First-principles data

a 3-atom Cu cluster on bare hexagonal La2O3(0001), lowest form found, unreacted with the surface
functional: rev-vdW-DF2
remark: the same calculation in r2SCAN+rVV10 missed its lab check
binding energy per atom relative to isolated adatoms (positive = bound): 0.96 eV
single-atom removal energy, referenced to an isolated adatom on the surface: 1.18 eV
energy per atom relative to the bulk metal: 1.55 eV
binding energy per atom relative to free atoms (positive = bound): 2.05 eV

5-atom gold cluster on the (100) surface of copper, lowest form found, unreacted with the surface
functional: r2SCAN+rVV10
remark: this method missed its lab check; a larger cell may hold a lower, longer shape
binding energy per atom relative to isolated adatoms (positive = bound): 0.13 eV
single-atom removal energy, referenced to an isolated adatom on the surface: 0.22 eV
energy per atom relative to the bulk metal: -0.09 eV
binding energy per atom relative to free atoms (positive = bound): 3.91 eV
reaction energy for dissociation into adsorbed fragments of 3 and 2 atoms: 0.15 eV

cluster of 3 Rh atoms on the clean Ti termination of TiN(111), lowest form found, unreacted with the surface
functional: PBEsol
remark: the same calculation in r2SCAN+rVV10 missed its lab check; includes a change of the slab's own moment; the slab's magnetism may be an artefact
binding energy per atom relative to isolated adatoms (positive = bound): 0.10 eV
single-atom removal energy, referenced to an isolated adatom on the surface: 0.21 eV
energy per atom relative to the bulk metal: -0.51 eV
binding energy per atom relative to free atoms (positive = bound): 7.19 eV

a 2-atom Mo cluster on bare GaAs(110), lowest form found, including any reaction with the surface
functional: HSE06+D3(BJ)//r2SCAN+rVV10
remark: the same calculation in r2SCAN+rVV10 missed its lab check; it reacts with the surface, and a lower structure may well be missing; the program warned about an electronic state
binding energy per atom relative to isolated adatoms (positive = bound): 0.58 eV
binding energy per atom relative to free atoms (positive = bound): 3.50 eV

5-atom zinc cluster on the (110) surface of tungsten, lowest form found, unreacted with the surface
functional: RPBE
remark: the same calculation in r2SCAN+rVV10 missed its lab check
binding energy per atom relative to isolated adatoms (positive = bound): 0.13 eV
single-atom removal energy, referenced to an isolated adatom on the surface: 0.24 eV
energy per atom relative to the bulk metal: -0.52 eV
binding energy per atom relative to free atoms (positive = bound): 1.26 eV
reaction energy for dissociation into adsorbed fragments of 3 and 2 atoms: 0.35 eV

a 4-atom Ru cluster on bare TiC(100), lowest form found, unreacted with the surface
functional: PBEsol
remark: the same calculation in r2SCAN+rVV10 missed its lab check; a much lower form may have been missed
binding energy per atom relative to isolated adatoms (positive = bound): 1.07 eV
energy per atom relative to the bulk metal: 1.44 eV
binding energy per atom relative to free atoms (positive = bound): 6.33 eV
reaction energy for dissociation into adsorbed fragments of 2 and 2 atoms: 1.94 eV

6-atom Pt cluster on the bare TaC(100) surface, lowest form found, unreacted with the surface
functional: r2SCAN+rVV10
remark: this method missed its lab check
binding energy per atom relative to isolated adatoms (positive = bound): 0.59 eV
energy per atom relative to the bulk metal: 0.45 eV
binding energy per atom relative to free atoms (positive = bound): 5.66 eV
reaction energy for dissociation into adsorbed fragments of 4 and 2 atoms: 0.82 eV
reaction energy for dissociation into adsorbed fragments of 3 and 3 atoms: 0.76 eV

supported Mn_4 cluster on bare m-HfO2(-111), lowest form found, unreacted with the surface
functional: rev-vdW-DF2
remark: the same calculation in r2SCAN+rVV10 missed its lab check; rests on an intact structure that is metastable against reacting with the surface; its magnetic state differs between methods
binding energy per atom relative to isolated adatoms (positive = bound): 0.74 eV
single-atom removal energy, referenced to an isolated adatom on the surface: 1.52 eV

6-atom magnesium nucleus on the clean α-Al2O3(0001) surface, lowest form found, unreacted with the surface
functional: HSE06+D3(BJ)//r2SCAN+rVV10
remark: the same calculation in r2SCAN+rVV10 missed its lab check; the flat form isn't level
binding energy per atom relative to isolated adatoms (positive = bound): 0.32 eV
binding energy per atom relative to free atoms (positive = bound): 1.81 eV
reaction energy for dissociation into adsorbed fragments of 4 and 2 atoms: 1.01 eV

4-atom rhodium nucleus on the clean α-MoO3(010) surface, lowest form found, unreacted with the surface
functional: rev-vdW-DF2
remark: the same calculation in r2SCAN+rVV10 missed its lab check
binding energy per atom relative to isolated adatoms (positive = bound): 0.44 eV
energy per atom relative to the bulk metal: 1.91 eV
binding energy per atom relative to free atoms (positive = bound): 4.20 eV
reaction energy for dissociation into adsorbed fragments of 2 and 2 atoms: 0.60 eV

Nb_6 on single-layer MoS2, lowest form found, unreacted with the surface
functional: PBEsol
remark: the same calculation in r2SCAN+rVV10 missed its lab check
binding energy per atom relative to isolated adatoms (positive = bound): 2.44 eV
energy per atom relative to the bulk metal: 2.07 eV

a 3-atom Ir cluster on monolayer MoSe2, lowest form found, unreacted with the surface
functional: rev-vdW-DF2
remark: the same calculation in r2SCAN+rVV10 missed its lab check; rests on an intact structure that is metastable against reacting with the surface
binding energy per atom relative to isolated adatoms (positive = bound): 1.08 eV
single-atom removal energy, referenced to an isolated adatom on the surface: 2.44 eV

2-atom rhodium cluster adsorbed on the hydrogen-passivated Si0.5Ge0.5(100)-(2×1) surface (one H on every dimer atom), lowest form found, including any reaction with the surface
functional: r2SCAN+rVV10
remark: this method missed its lab check; an atom lies within the surface; it reacts with the surface, and a lower structure may well be missing
binding energy per atom relative to isolated adatoms (positive = bound): 0.07 eV
energy per atom relative to the bulk metal: 1.02 eV
binding energy per atom relative to free atoms (positive = bound): 4.77 eV

a 3-atom Pt cluster on bare Si(100), with buckled dimers (p(2×2)), lowest form found, including any reaction with the surface
functional: rev-vdW-DF2
remark: the same calculation in r2SCAN+rVV10 missed its lab check; an atom lies within the surface; it reacts with the surface, and a lower structure may well be missing
binding energy per atom relative to isolated adatoms (positive = bound): 0.82 eV

a 3-atom Pt cluster on bare β-Mo2N(001), lowest form found, unreacted with the surface
functional: PBEsol
remark: the same calculation in r2SCAN+rVV10 missed its lab check; rests on an intact structure that is metastable against reacting with the surface; the flat form isn't level
binding energy per atom relative to isolated adatoms (positive = bound): -0.22 eV
single-atom removal energy, referenced to an isolated adatom on the surface: 0.92 eV
energy per atom relative to the bulk metal: 0.21 eV

Ir_4 supported on α-cristobalite SiO2(101) at a surface NH2 coverage of 4.9 nm⁻², lowest form found, unreacted with the surface
functional: PBEsol
remark: the same calculation in r2SCAN+rVV10 missed its lab check; may include a change of the surface itself; rests on an intact structure that is metastable against reacting with the surface; the surface is metastable, as it has a lower form
binding energy per atom relative to isolated adatoms (positive = bound): 1.11 eV
energy per atom relative to the bulk metal: 3.46 eV
binding energy per atom relative to free atoms (positive = bound): 4.91 eV
reaction energy for dissociation into adsorbed fragments of 2 and 2 atoms: 2.85 eV